Simulation summary

When PdZn2In in P63/mmc is calculated with DFT-r2SCAN, the maximum ρλ over the transport axes is 17.7 ×10⁻¹⁶ Ω m². When γ-Au5Zn8 in I-43m is calculated with DFT-r2SCAN, the interband imaginary permittivity ε″ at 0.5 eV is 24, the interband imaginary permittivity ε″ at 0.75 eV is 23, the interband imaginary permittivity ε″ at 1 eV is 40, the interband imaginary permittivity ε″ at 1.25 eV is 54, the interband imaginary permittivity ε″ at 1.5 eV is 56 and the interband imaginary permittivity ε″ at 2 eV is 33. When Ac1 Ga1 O6 Ru1 in P-31c, no. 163 is calculated with DFT-r2SCAN, the mean atomic volume is 13.7 Å^3/atom. When Ba5P9 in Fdd2 is calculated with r²SCAN+rVV10, the optical absorption per unit volume of a small spherical particle in water between 400 and 700 nm is 7.4 μm²/μm³ and the optical absorption per unit volume of a small spherical particle in water between 700 and 1350 nm is 2.8 μm²/μm³.